DFT results

A sheet of 1T-PtSe₂ (layer count 2) was studied in LDA, where its valence band maximum below the vacuum level equals 5.03 eV.
Within PBE, a (100) slab of monoclinic YTaO₄ [#4] (d_slab = 10.3 Å) is found to have a calculated bandgap of 3.12 eV. Experimentally, bulk YTaO4 (phase not stated) has an optical gap of 5.0 eV (luminescence excitation spectrum).